{"compound": "amorphous SiO2 surface with an OH density of 4.1 nm⁻²", "system": "tetrakis(dimethylamido)hafnium adsorbed on a full inhibitor layer of butyltrihydroxysilane (bound by Si(nBu)(OH)3 + H* → SiC4H11O2* + H2O; 2.8 per nm²), less one molecule per cell,, simulation cell cross-section 1.45 nm²", "method": "optB88-vdW//r2SCAN+rVV10", "remark": "not checked against measurements; a better pose may have been missed; one patch of a glass that a learned potential made; the slab has a lower form", "non-dissociative adsorption energy (negative if bound) [eV]": -1.26}